Simulation summary

α-Al₂O₃, La(Al)-Zr(Al) pair, charge +2, spin 1/2, about C1 symmetry, nucleus: O with 4 Al at 1.88 to 2.24 Å and 1 O at 2.09 Å, with the most spin / HSE06 hybrid DFT / ¹⁷O A-tensor eigenvalue of smallest magnitude 27.3 MHz / principal component of A(¹⁷O) with the second-largest magnitude 27.5 MHz / ¹⁷O HFC principal value Aii (greatest in magnitude) -232 MHz / core spin-polarisation contribution to A_iso(¹⁷O) 72.8 MHz
monoclinic ZrO₂ (P2₁/c, #14), F(O)-Nb(Zr) pair, charge +1, spin 1/2, on the O site with 3 Zr at a mean 2.09 Å, about C1 symmetry, nucleus: O with 1 Nb at 2.14 Å and 3 Zr at 2.16 to 2.28 Å, 2.14 Å from the atom with the most spin / HSE06 hybrid DFT / ¹⁷O A-tensor eigenvalue of smallest magnitude 3.35 MHz / principal component of A(¹⁷O) with the second-largest magnitude 5.39 MHz / ¹⁷O HFC principal value Aii (greatest in magnitude) -8.75 MHz / core spin-polarisation contribution to A_iso(¹⁷O) 1.72 MHz
monoclinic HfO₂, Ba(Hf)-F(O) pair, charge 0, spin 1/2, on the O site with 3 Hf at a mean 2.08 Å, about C1 symmetry, nucleus: O with 1 O at 2.04 Å and 4 Hf at 2.13 to 2.76 Å, with the most spin / HSE06 hybrid DFT (remark: this charge is never the stable one) / ¹⁷O A-tensor eigenvalue of smallest magnitude 1.58 MHz / principal component of A(¹⁷O) with the second-largest magnitude 3.21 MHz / ¹⁷O HFC principal value Aii (greatest in magnitude) -257 MHz / core spin-polarisation contribution to A_iso(¹⁷O) 74.4 MHz